Calculated properties

We ran r²SCAN on a two-dimensional (2D) nanosheet of SnTiO₃ and found that its ionisation energy is 5.71 eV.
When a (110) slab of thortveitite-type Ca₂As₂O₇ (16.6 Å film) is calculated with r²SCAN-L (remark: doubtful: the cells may differ in a second way, such as a distortion that only some of them made, so their differences needn't come from the stated change), the ionisation energy is 6.53 eV.